crystal; symmetry; system; functional; remark; magnetization M [μB per atom]
Co2Pt7; Fmmm; -; r2SCAN-L; -; 0.69
Sr3LaRuZnO8; Amm2; -; HSE; -; 0.21
CoUP₂; P4/nmm; -; r²SCAN; -; 0.65
Zn₂Fe(110) slab; I4/mmm; d_slab = 9.1 Å; GGA-PBEsol; -; 0.76
wolframite-type VFeO₄; -; -; PBEsol+U; not the ground state; 0.83
Ba₂PoMnO₆(110) slab; Fm3̄m; d_slab = 5.8 Å; HSE; not the ground state; 0.30
Ga₃Fe₅; Cmmm; -; DFT-LDA; -; 1.17
Ir₃W; -; film, in (100) orientation,, film thickness ca. 9 Å, {0001} surface in the underlying hexagonal setting, Co substitution at the outermost Ir positions; GGA-PBEsol; -; 0.40
CrSiTe₃; R3̄; two-dimensional crystal, layer count 2; r2SCAN+D3(BJ); -; 0.60
Cs2Rb2RhO4; Cm; -; HSE; -; 0.33
scheelite VDyO₄; -; -; GGA-PBEsol; -; 0.83
Sn2NiF6; P-3; -; r²SCAN; -; 0.22
CsCl-type RhSm; -; -; TASK; -; 2.75
MnNi5; Cmmm; (100) surface, 3.5 Å film; r²SCAN; -; 1.36
AlCoU(101̄0) slab; P6̄2m; d_slab = 5.6 Å; r²SCAN; doubtful; 0.69
PtCoIr₂(110) slab; P4mm; d_slab = 3.8 Å; vdW-DF2; -; 0.36